Crystal & System & Theory & Remark & Result \\
\hline
freestanding ZrO$_2$ membrane with (010) faces and 6 cation layers, derived from the polar oIII polymorph (Pca2_1) & P ∥ c, 4 H$_2$O(ads) per face, 27 Å² cell & one-shot HSE06 on r2SCAN+rVV10 orbitals and geometries & not checked against measurements; some molecules are loosely bound and turn easily; sensitive to the arrangement of H; the k-mesh can miss a band edge & electron affinity from the bulk band edge for the surface with the higher vacuum level 2.87 eV; electron affinity from the bulk CBM at the surface with the lower vacuum level 1.42 eV \\
H⁺ release from [Cd(H$_2$O)$_7$]²⁺ yielding [Cd(OH)(H$_2$O)$_5$]⁺ + H$_2$O in water & - & ωB97M-V/SMD//B3LYP-D4 with 12 explicit outer waters plus a DLPNO-CCSD(T) correction found without them & the same calculation in ωB97M-V/SMD missed its lab check; the method's mean absolute error on like measurements is 1.9 log units & acid ionization constant (pK_a) at 25 °C 7.0 \\
polar orthorhombic (Pca21) ZrO2 with Ca on 3.12% of the cation sites and compensating vacancies on 1.56% of the O sites & clamped to the polar phase's (001) plane at -2% biaxial strain, in its own lowest orientation, one quasi-random Zr31CaO63 cell & r²SCAN & not checked against measurements & pseudocubic lattice parameter, shortest axis 4.974 Å; pseudocubic lattice parameter b$_{pc}$, with a$_{pc}$ ≤ b$_{pc}$ ≤ c$_{pc}$ 5.182 Å; largest pseudocubic lattice parameter 5.311 Å \\
AlH2(acac) adsorbed on Mo(110) & acac: acetylacetonate & rev-vdW-DF2 & some starts fell apart, so it may be short-lived & shortest Al–Mo bond length between adsorbate and surface 2.67 Å; shortest C–Mo bond length between adsorbate and surface 2.22 Å; shortest O–Mo bond length between adsorbate and surface 2.11 Å; shortest H–Mo bond length between adsorbate and surface 1.84 Å; maximum C-C bond length within the adsorbate 1.51 Å; internal Al-O bond length of the adsorbate 1.92 Å \\